Calculated properties

loss of one H atom from adsorbed CH$_{3}$CHCHC to the Ru(10$\bar{1}$5) surface, leaving CH$_{3}$CCHC* and H* / harmonic transition-state theory on optB88-vdW//rev-vdW-DF2 (remark: the same calculation in rev-vdW-DF2 missed its lab check on barriers) / base-10 logarithm of the forward reaction rate constant in s⁻¹ at 200 °C 10.6 / base-10 logarithm of the forward reaction rate constant in s⁻¹ at 300 °C 11.0 / base-10 logarithm of the forward reaction rate constant in s⁻¹ at 400 °C 11.3 / base-10 logarithm of the per-site reverse rate constant in s⁻¹ at 300 °C and unit coverages 7.0
amorphous InGaZnO_x (In/Ga/Zn molar ratio 2/1/1), In atom (bonded to 6 O; 2.72 Å from the defect) at interstitial H (charge -1; as a hydroxyl; nearest metals Ga at 2.5 Å, Ga at 2.6 Å, In at 2.7 Å, In at 2.7 Å and In at 2.8 Å) / DFT (r2SCAN) (remark: such values missed their lab check, which had only other elements; a learned potential made the glass; metals trap two of the electrons, and in HSE06 such forms are almost never as stable as charge +1; includes a lasting rearrangement of the glass) / C_Q(¹¹⁵In) 154 MHz / EFG asymmetry parameter η 0.47
single Mg atom on freestanding pristine monolayer 1T-HfSe$_{2}$ / rev-vdW-DF2 on r2SCAN+rVV10 geometries (remark: not checked against measurements; may not be converged) / energy barrier for passing through the monolayer from the landing site 2.76 eV
gaseous SI2, name: sulfur diiodide / ωB97M-V//ωB97X-D3(BJ) / S 3p character of the orbital vacated on vertical ionization 50 % / I 5p character of the orbital vacated on vertical ionization 49 % / rms radius of the orbital vacated by ionization without geometry relaxation 2.1 Å
GaN, Ti in an interstitial position ($\mathrm{Ti_{i}}$), net magnetization 0 μB (q = +4), 1 μB (q = +3) / hybrid DFT (HSE06) (remark: an unsure charge correction) / configuration-coordinate difference ΔQ between the q = +4 and q = +3 equilibrium geometries 1.88 amu^½ Å / ΔR$_{max}$ between charge states +4 and +3 0.16 Å
CH$_{3}$CHCH$_{2}$ adsorbed on the Rh(211) surface / rev-vdW-DF2 (remark: this method missed its lab check) / binding energy to the surface (negative if bound) -1.68 eV / energy of formation from CH$_{4}$(g) and H$_{2}$(g) 1.15 eV
a free-standing (111) film of 5 cation layers cut from polar orthorhombic (Pca21) Hf0.5Zr0.5O2, polar axis c, Hf and Zr in alternate planes, with 4 × (O replaced by NH) on each face per 45 Å² cell / r2SCAN+rVV10 (remark: not checked against measurements) / average cation Bader charge in cation layer 1 (counted from the positive polar surface) 2.55 e / average cation Bader charge in cation layer 2 (counted from the positive polar surface) 2.66 e / average cation Bader charge in cation layer 3 (counted from the positive polar surface) 2.67 e / average cation Bader charge in cation layer 4 (counted from the positive polar surface) 2.66 e / average cation Bader charge in cation layer 5 (counted from the positive polar surface) 2.55 e
inward diffusion of B at the Ru/Si-terminated CsCl-type RuSi(110) surface, 1.4 B atoms per nm², from the lowest-energy adsorption site to the lowest-energy subsurface site at depth ≤ 2.15 Å / r2SCAN+rVV10 + harmonic transition-state theory on rescaled rev-vdW-DF2 geometries and vibrations (remark: not checked against measurements) / log₁₀(k/s⁻¹) at 200 °C 11.0 / log₁₀(k/s⁻¹) at 300 °C 11.4 / log₁₀(k/s⁻¹) at 400 °C 11.6
α-cristobalite SiO$_{2}$(101) with 4.9 single Si-OH groups per nm², reaction O-MoCl3(OH)* + H2O → O-MoCl2(OH)2* + HCl (co-reactant's ligand exchange; following O-H* + MoCl5 → O-MoCl4* + HCl and then O-MoCl4* + H2O → O-MoCl3(OH)* + HCl; the grafted Mo is bonded to one O of the surface), periodic surface cell, 1.63 nm² / transition-state theory on RPBE//r2SCAN+rVV10 (remark: r2SCAN+rVV10 missed its lab check on barriers; the products lie above the transition state) / log10 of the reaction rate per free site in s⁻¹ from the gas at 1 Torr and 200 °C -1.3 / log10 of the reaction rate per free site in s⁻¹ from the gas at 1 Torr and 300 °C -0.8 / log10 of the reaction rate per free site in s⁻¹ from the gas at 1 Torr and 400 °C -0.5 / log10[k(100 °C)/s⁻¹], starting from the adsorbed state 3.4 / log10[k(200 °C)/s⁻¹], starting from the adsorbed state 5.1 / log10[k(300 °C)/s⁻¹], starting from the adsorbed state 6.3
dissociation of adsorbed BH$_{2}$OC(CF$_{3}$)(CHC(CF$_{3}$)(O)) into adsorbed BHOC(CF$_{3}$)(CHC(CF$_{3}$)(O)) and an adsorbed H atom on the (111) surface of Ir / r2SCAN+rVV10//rev-vdW-DF2 (remark: the same calculation in rev-vdW-DF2 missed its lab check; a bond is so stretched that an adsorbate may be little more than its pieces; the saddle has no imaginary mode on a rigid slab; the barrier may be too low, as DFT didn't follow the whole path; the barrier may be far too high, as the path may not begin at the reactant's lowest pose) / forward activation barrier from the adsorbed reactant 0.36 eV
amorphous InGaZnO$_{4}$ with a low mass density of 4.75 g cm⁻³, O atom (neighbours In at 2.09 Å (which has 5 O), In at 2.12 Å (5 O), In at 2.15 Å (4 O); 2.46 Å from the defect) at an O vacancy (charge 0; the missing O was bonded to 3 In; nearest metals In at 1.7 Å, In at 1.9 Å, In at 2.0 Å, Zn at 3.1 Å and Zn at 3.4 Å) / r2SCAN ΔSCF (remark: not checked against measurements; a learned potential made the glass) / O 1s core-level binding energy shift relative to the O average in the defect-free film -0.78 eV
amorphous ternary oxide containing indium and zinc in a mole ratio of 2 to 1, In atom (neighbours O at 2.01, 2.11, 2.13 and 2.22 Å; nearest metal In at 3.15 Å; 2.02 Å from the defect) at an O vacancy (charge +1; the missing O was bonded to 2 In and 1 Zn; nearest metals Zn at 2.0 Å, In at 2.0 Å, In at 2.0 Å, In at 3.6 Å and Zn at 3.6 Å) / LAK on r2SCAN geometries (remark: not checked against measurements; a learned potential made the glass; the structure isn't a minimum in HSE06; it may ionize in a larger cell; the isotropic part lacks core polarization; this form is never the stable one in HSE06) / Fermi contact term for ¹¹⁵In 94.0 MHz / ¹¹⁵In HFCC (smallest-magnitude principal component) 79.0 MHz / intermediate-magnitude principal value of the ¹¹⁵In hyperfine tensor 80.0 MHz / largest-magnitude principal value of the ¹¹⁵In hyperfine tensor 122 MHz
polar orthorhombic (Pca21) ZrO$_{2}$ with Ga on 3.12% of the cation sites and F on 1.56% of the anion sites, σ = 0, Zr$_{31}$GaO$_{63}$F SQS (one configuration), monodomain, direction 1 = longest axis, direction 3 = +P defined from the fluorite structure / r2SCAN+rVV10 (remark: not checked against measurements) / piezo coefficient d33 -2.6 pm/V / piezo coefficient d31 -3.5 pm/V / piezo coefficient d32 -3.1 pm/V / piezo coefficient d15 -4.1 pm/V / piezo coefficient d24 9.1 pm/V / film piezoelectric modulus d33,f under substrate clamping, along c -4.53 pm/V
HF adspecies on the Al termination of Al$_{3}$Ta(110) / detailed balance with unit sticking on rev-vdW-DF2 (remark: this method missed its lab check on binding energies) / log10 of the desorption rate constant in s⁻¹ at 200 °C 10.8 / log10 of the desorption rate constant in s⁻¹ at 300 °C 11.3 / log10 of the desorption rate constant in s⁻¹ at 400 °C 11.5
amorphous ternary oxide containing indium and gallium in a mole ratio of 1 to 1, Ga atom (neighbours O at 1.82, 1.89, 1.98 and 2.05 Å; H at 1.66 Å; nearest metal Ga at 2.98 Å; 1.66 Å from the defect) at an O vacancy holding one H (charge +1; as H on metal; the missing O was bonded to 3 In and 1 Ga; nearest metals Ga at 1.9 Å, In at 2.2 Å, In at 2.5 Å, In at 2.8 Å and In at 3.2 Å) / LAK on r2SCAN geometries (remark: such values missed their lab check; a learned potential made the glass) / C_Q (e²qQ/h) of ⁷¹Ga -15.4 MHz / EFG asymmetry parameter η 0.46
unsupported ultrathin film of rutile-phase GeO$_{2}$ (P42/mnm) consisting of 6 cation planes parallel to (101), biaxially strained by -2%, no adsorbates / r2SCAN+rVV10 (remark: not checked against measurements) / separation of cation layers 1 and 2 (layer 1 outermost, mean of the two faces) 2.393 Å / separation of cation layers 2 and 3 (layer 1 outermost, mean of the two faces) 2.455 Å / separation of cation layers 3 and 4 (layer 1 outermost, mean of the two faces) 2.432 Å